When Si substituting for As in zincblende gallium(III) arsenide (F-43m, #216) (defect with full tetrahedral symmetry, q = -1) is calculated with RPBE at r2SCAN's lattice, the mean Si–Ga distance over 4 neighbors of the defect Si atom in a 64-site cell with one k-point is 2.366 angstrom.
We ran RPBE at r2SCAN's lattice on Si substituting for N in wurtzite gallium(III) nitride (P6$_{3}$mc, #186) (q = 0, point group Cs, approximately C_3v) and found that its ⟨d(Si–Ga)⟩ over 4 Ga neighbors of the defect Si is 2.232 angstrom.